Calculated properties

Formula; Symmetry; Functional; Bulk modulus K [GPa]
FeAl15Ge16O48; P312; r2SCAN; 145
Na3AlTe3; P2_1/c; r²SCAN+rVV10; 19
Sc3AlO; Pm-3m; r2SCAN; 109
ThCr2Si2-type LaCo2Si2; -; r2SCAN; 110